{"compound": "Sr4Li4Sb3As", "space_group": "Pmn21", "method": "r²SCAN+rVV10", "volumetric mass density [g/cm3]": 4.33, "E_hull (compound itself excluded from the hull) [meV per atom]": 13, "cohesive energy of the solid [eV atom⁻¹]": 3.28}
{"compound": "TaTlO3", "space_group": "Pm-3m", "method": "r²SCAN+rVV10", "volumetric mass density [g/cm3]": 10.97, "E_hull (compound itself excluded from the hull) [meV per atom]": 75, "cohesive energy of the solid [eV atom⁻¹]": 6.29}
{"compound": "TcMo3V4", "space_group": "I4/mmm", "method": "DFT (r2SCAN)", "volumetric mass density [g/cm3]": 8.68, "E_hull (compound itself excluded from the hull) [meV per atom]": 11, "cohesive energy of the solid [eV atom⁻¹]": 5.45, "Fermi-level density of states [per eV per atom]": 0.54}
{"compound": "NiIn3", "space_group": "Cmcm", "method": "DFT (r2SCAN)", "volumetric mass density [g/cm3]": 8.35, "E_hull (compound itself excluded from the hull) [meV per atom]": 69, "cohesive energy of the solid [eV atom⁻¹]": 3.05, "Fermi-level density of states [per eV per atom]": 0.32}
{"compound": "W2TaKSi6N12", "space_group": "P-62m", "method": "DFT (r2SCAN)", "volumetric mass density [g/cm3]": 5.79, "cohesive energy of the solid [eV atom⁻¹]": 6.18}
{"compound": "Mg2RaAs2", "space_group": "P-3m1", "method": "DFT (r2SCAN)", "volumetric mass density [g/cm3]": 5.01, "E_hull (compound itself excluded from the hull) [meV per atom]": -106, "cohesive energy of the solid [eV atom⁻¹]": 3.21}
{"compound": "TiGe3O6", "space_group": "R3", "method": "DFT (r2SCAN)", "volumetric mass density [g/cm3]": 4.21, "E_hull (compound itself excluded from the hull) [meV per atom]": 118, "cohesive energy of the solid [eV atom⁻¹]": 5.31}
{"compound": "cubic zinc peroxide", "method": "DFT (r2SCAN)", "volumetric mass density [g/cm3]": 5.59, "cohesive energy of the solid [eV atom⁻¹]": 3.27, "expt.": "density = 5.5 g/cm³"}
{"compound": "NiCo2Si", "space_group": "I-4m2", "method": "DFT (r2SCAN)", "volumetric mass density [g/cm3]": 8.09, "E_hull (compound itself excluded from the hull) [meV per atom]": 75, "cohesive energy of the solid [eV atom⁻¹]": 4.94, "Fermi-level density of states [per eV per atom]": 0.73}
{"compound": "cubic π-tin(II) sulfide", "method": "r²SCAN+rVV10", "volumetric mass density [g/cm3]": 4.99, "E_hull (compound itself excluded from the hull) [meV per atom]": 7, "cohesive energy of the solid [eV atom⁻¹]": 3.79, "expt.": "SnS (Pnma): cohesive energy = 682 kJ/mol, or 3.53 eV per atom (heats of formation); SnS (herzenbergite, Pnma): density = 5.22 g/cm³"}
{"compound": "Al3IrTa2", "space_group": "R-3m", "method": "DFT (r2SCAN)", "volumetric mass density [g/cm3]": 11.50, "E_hull (compound itself excluded from the hull) [meV per atom]": 23, "cohesive energy of the solid [eV atom⁻¹]": 6.26, "Fermi-level density of states [per eV per atom]": 0.56}
{"compound": "Au3Ir10Ni5", "space_group": "P-3m1", "method": "DFT (r2SCAN)", "volumetric mass density [g/cm3]": 18.59, "E_hull (compound itself excluded from the hull) [meV per atom]": 67, "cohesive energy of the solid [eV atom⁻¹]": 5.76, "Fermi-level density of states [per eV per atom]": 0.94}
{"compound": "GaKSi2Te6", "space_group": "I4/mcm", "method": "DFT (PBEsol)", "volumetric mass density [g/cm3]": 4.46, "E_hull (compound itself excluded from the hull) [meV per atom]": 12}
{"compound": "Rh2Ge3Te3", "space_group": "R-3", "method": "r²SCAN+rVV10", "volumetric mass density [g/cm3]": 7.45, "E_hull (compound itself excluded from the hull) [meV per atom]": -7, "cohesive energy of the solid [eV atom⁻¹]": 4.34}
{"compound": "LiRhAl2", "space_group": "Fm-3m", "method": "DFT-LDA", "volumetric mass density [g/cm3]": 5.23, "E_hull (compound itself excluded from the hull) [meV per atom]": -40, "Fermi-level density of states [per eV per atom]": 0.36}
{"compound": "Ga26BiAs27", "space_group": "F-43m", "method": "r²SCANh", "volumetric mass density [g/cm3]": 5.39, "E_hull (compound itself excluded from the hull) [meV per atom]": 36}
{"compound": "BiSb3S6", "space_group": "P21/m", "method": "r²SCAN+rVV10", "volumetric mass density [g/cm3]": 4.97, "E_hull (compound itself excluded from the hull) [meV per atom]": 33, "cohesive energy of the solid [eV atom⁻¹]": 3.26}
{"compound": "Pt5Mg3B", "space_group": "P-62m", "method": "DFT (r2SCAN)", "volumetric mass density [g/cm3]": 13.41, "E_hull (compound itself excluded from the hull) [meV per atom]": 36, "cohesive energy of the solid [eV atom⁻¹]": 5.13, "Fermi-level density of states [per eV per atom]": 0.25}
{"compound": "Gd7Ba2Sb5Te4", "space_group": "I4/mmm", "method": "DFT (r2SCAN)", "volumetric mass density [g/cm3]": 6.92, "E_hull (compound itself excluded from the hull) [meV per atom]": 90, "cohesive energy of the solid [eV atom⁻¹]": 4.51, "Fermi-level density of states [per eV per atom]": 0.33}
{"compound": "LaTlO3", "space_group": "P63cm", "method": "DFT (r2SCAN)", "volumetric mass density [g/cm3]": 7.83, "E_hull (compound itself excluded from the hull) [meV per atom]": -34, "cohesive energy of the solid [eV atom⁻¹]": 5.17}
{"compound": "WTaSrBaO3N3", "space_group": "Cc", "method": "r²SCAN+rVV10", "volumetric mass density [g/cm3]": 8.15, "cohesive energy of the solid [eV atom⁻¹]": 6.51}
{"compound": "CoGe3As6", "space_group": "P-31m", "system": "non-spin-polarized", "method": "DFT (r2SCAN)", "volumetric mass density [g/cm3]": 5.44, "cohesive energy of the solid [eV atom⁻¹]": 3.25, "Fermi-level density of states [per eV per atom]": 0.438}
{"compound": "HgY26La4N30", "space_group": "P4/mmm", "method": "DFT (r2SCAN)", "volumetric mass density [g/cm3]": 5.91, "E_hull (compound itself excluded from the hull) [meV per atom]": 34, "cohesive energy of the solid [eV atom⁻¹]": 6.21, "Fermi-level density of states [per eV per atom]": 0.06}
{"compound": "LiNaSbAsO6", "space_group": "R3", "method": "r²SCAN+rVV10", "volumetric mass density [g/cm3]": 4.72, "E_hull (compound itself excluded from the hull) [meV per atom]": 35, "cohesive energy of the solid [eV atom⁻¹]": 4.35}
{"compound": "Sc3Ti2Ge3", "space_group": "Pnma", "method": "DFT (r2SCAN)", "volumetric mass density [g/cm3]": 4.94, "E_hull (compound itself excluded from the hull) [meV per atom]": 108, "cohesive energy of the solid [eV atom⁻¹]": 4.88, "Fermi-level density of states [per eV per atom]": 0.40}
{"compound": "Ir4Sc16Ba15O45", "space_group": "C2/m", "method": "DFT (r2SCAN)", "volumetric mass density [g/cm3]": 6.26, "E_hull (compound itself excluded from the hull) [meV per atom]": 49, "cohesive energy of the solid [eV atom⁻¹]": 6.28}
{"compound": "CdAgPt2", "space_group": "R-3m", "method": "r²SCAN+rVV10", "volumetric mass density [g/cm3]": 15.58, "E_hull (compound itself excluded from the hull) [meV per atom]": 93, "cohesive energy of the solid [eV atom⁻¹]": 4.34, "Fermi-level density of states [per eV per atom]": 0.47}
{"compound": "MgBaSbF", "space_group": "P4/nmm", "method": "r²SCAN+rVV10", "volumetric mass density [g/cm3]": 4.90, "E_hull (compound itself excluded from the hull) [meV per atom]": -29, "cohesive energy of the solid [eV atom⁻¹]": 4.14}
{"compound": "TiGeSi10N16", "space_group": "Pm", "method": "DFT (r2SCAN)", "volumetric mass density [g/cm3]": 3.43, "E_hull (compound itself excluded from the hull) [meV per atom]": 43, "cohesive energy of the solid [eV atom⁻¹]": 5.89}
{"compound": "GaIrRuTi", "space_group": "F-43m", "method": "DFT (r2SCAN)", "volumetric mass density [g/cm3]": 12.19, "E_hull (compound itself excluded from the hull) [meV per atom]": -106, "cohesive energy of the solid [eV atom⁻¹]": 6.12}
{"compound": "VNi15Si8O32", "space_group": "R-3m", "method": "r²SCAN+U", "volumetric mass density [g/cm3]": 5.27, "E_hull (compound itself excluded from the hull) [meV per atom]": 16}
{"compound": "Sr3MnFeO6", "space_group": "Cmcm", "method": "r²SCAN+U", "volumetric mass density [g/cm3]": 5.18, "E_hull (compound itself excluded from the hull) [meV per atom]": 14}